DFT results

HSE06 hybrid DFT gives CrO (chromium oxide) (P42/mmc, no. 131) a largest atomic spin magnetic moment of 3.416 Bohr magnetons.
PBE0-1/3 gives La7YO12 (Pm) (at 6 GPa) a calculated band gap of 5.11 eV.
rSCAN gives TiNbAlC (titanium niobium aluminum carbide) (P-3m1, no. 164) (remark: doubtful: it includes the strain energy of another functional's geometry) an E_f of -0.71 eV per atom.
SevenNet-l3i5 (machine-learned potential) gives intermetallic Ru5Ni4 (I4/mmm, no. 139) a C44 of 109.0 GPa, a VRH Poisson's ratio of 0.377, a polycrystalline longitudinal sound velocity of 5.883 km s⁻¹, an isotropic aggregate V_S of 2.614 km s⁻¹ and a θ_D^el of 377.5 K.